First-principles data

With PBEsol+D3(BJ), we obtain for CdZn5S4Se2 in P3m1, trigonal (strained +6.75% in shear between [0001] and [11-20]) an elastic strain energy of 6.604 meV atom⁻¹ and a shear stress τ of 1.518 GPa.
With r2SCAN, we obtain for Sr2HfPtO6 in C2/m, monoclinic ((001)-plane biaxial strain: -1.5%) a longest Pt bond length in the first coordination shell of 2.003 Å and a strain along the (001) plane normal of 1.490 %.